DFT results

[r2SCAN+U] monoclinic As2BaCrO8 (space group #12): number of 4p electrons per arsenic atom in filled states = 1.2, centroid of the occupied As 4p PDOS (E_VBM = 0) = -4.86 eV, number of 2p electrons per oxygen atom in filled states = 5.0, centroid of the occupied O 2p PDOS (E_VBM = 0) = -2.63 eV